DFT results

V2CeSrO8 (I-4m2)
functional: Boltzmann equation in r2SCAN
share of the lattice thermal conductivity that is tunnelling between modes at 600 K by the Boltzmann equation in r2SCAN: 27 %
mean lattice thermal conductivity in r2SCAN at 600 K: 2.3 W/(m K)
ratio of the best direction's lattice thermal conductivity to the worst's at 600 K by the Boltzmann equation in r2SCAN: 1.48
lattice thermal conductivity in its worst direction at 600 K by the Boltzmann equation in r2SCAN: 1.98 W/(m K)
mean width of the phonons, as a share of their frequency, at 600 K by the Boltzmann equation in r2SCAN: 7.2 %